Calculated properties

1. amorphous phase of InGaZnO<sub>4</sub> (3 K/ps quench), O atom (bonded to 2 In, 1 Ga and 1 Zn; 3.87 Å from the defect) at interstitial H (charge -1; as a hydroxyl; nearest metals Zn at 2.3 Å, Ga at 2.3 Å, In at 2.5 Å, Ga at 2.8 Å and In at 2.8 Å): LAK on r²SCAN geometries (remark: such values missed their lab check; a learned potential made the glass; it may ionize in a larger cell; metals trap two of the electrons, and in HSE06 such forms are almost never as stable as charge +1) ¹⁷O quadrupole coupling constant (C_Q) -2.31 MHz